{"compound": "clean (110) facet of W", "system": "reaction Hf(NMe2)4 → Hf(NMe2)3* + NMe2* (Hf(NMe2)4 = tetrakis(dimethylamido)hafnium) at a full inhibitor layer of methanethiol (bound by MeSH → CH3S* + ½ H2; 8.1 per nm²), less one molecule per cell,, slab cell with a surface area of 1.48 nm²", "method": "r2SCAN+rVV10", "remark": "not checked against measurements; the inhibitors move aside, over an unknown barrier; the reference layer relaxed to a lower form", "reaction energy (from the separated reactants to the adsorbed products) [eV]": 2.12}
{"compound": "AlH3I* -> AlH2I* + H* on γ-TiAl(110) with Al termination", "method": "RPBE//rev-vdW-DF2", "remark": "this method puts whole depositions too far uphill; a bond is so stretched that an adsorbate may be little more than its pieces", "reaction energy (each species adsorbed separately) [eV]": -0.22}
{"compound": "H2O* + F* -> HF* + OH* on Co (0001)", "method": "optB88-vdW//rev-vdW-DF2", "remark": "not checked against measurements", "reaction energy (each species adsorbed separately) [eV]": 0.24}
{"compound": "CH3CH(CH3)NC(CH3)O* dissociation to CH3C(CH3)NC(CH3)O* + H* at the (111) surface of copper", "method": "RPBE//rev-vdW-DF2", "remark": "not checked against measurements", "reaction energy (each species adsorbed separately) [eV]": 1.12}
{"compound": "reaction Ni(CH3C(O)CHC(CH2)O)(acac)* → Ni(acac)* + CH3C(O)CHC(CH2)O* on Si-terminated NiSi2(111)", "system": "acac: acetylacetonate", "method": "r2SCAN+rVV10//rev-vdW-DF2", "remark": "this method puts whole depositions too far uphill", "reaction energy (each species adsorbed separately) [eV]": -0.58}
{"compound": "clean (10-10) surface of InN", "system": "reaction Mg(C5H5)2(g) → MgC5H5* + C5H5* (dissociative adsorption; MgC5H5 goes to the N atom and C5H5 to the In atom) at two bonded surface atoms (bare In and bare N), lateral cell area of 1.61 nm²", "method": "r2SCAN+rVV10", "remark": "not checked against measurements", "reaction energy (from the separated reactants to the product) [eV]": -2.71}
{"compound": "bare (10-10)-oriented AlN substrate", "system": "etch step HBr(g) → Br (on 1 Al) + H (on 1 N) (HBr splitting its H-Br bond, starting over Al and N), 0.93 nm² slab model", "method": "rev-vdW-DF2//r2SCAN+rVV10", "remark": "not checked against measurements", "reaction energy (from the separated reactants to the product) [eV]": -3.29}
{"compound": "amorphous MoO3 with an OH density of 4.1 nm⁻², as a model of native Mo oxide", "system": "reaction OH* + H2 → H* + H2O, slab cell with a surface area of 1.46 nm²", "method": "rev-vdW-DF2//r2SCAN+rVV10", "remark": "not checked against measurements; one patch of a glass that a learned potential made; other bonds change too", "reaction energy (from the separated reactants to the separated products) [eV]": 1.89, "desorption energy of the gaseous product [eV]": 0.82}